With DD-RSH-CAM, we obtain for the point defect Zn_{Mg} in Mg2TeO5 (No. 15) (1 in every 12 substituted) a calculated width of the largest electronic gap close to EF of 6.566 eV and a calculated HOMO-LUMO gap of 6.566 eV.